Simulation summary

At the r²SCAN level, FeRh2Zn intermetallic (P4/mmm, no. 123) shows a density of 10.25 g/cm³, an energy above competing phases of 43 meV/atom, a cohesive energy of 4.61 eV/atom and a states at Fermi level of 0.35 per eV per atom.

At the HSE06 level, sodium lithium fluoride (NaLi4F5) (I4/m, no. 87) shows a calculated least direct gap of 10.44 eV, a density of 2.67 g/cm³ and an energy above competing phases of 40 meV/atom.

At the r2SCAN+D4 level, Bi4Te3S3 (R3m, no. 160) shows a net moment of 0.00 μB/atom.

According to r2SCAN+rVV10, Pt3Au (R-3m) has a volume of 15.6 Å³/atom.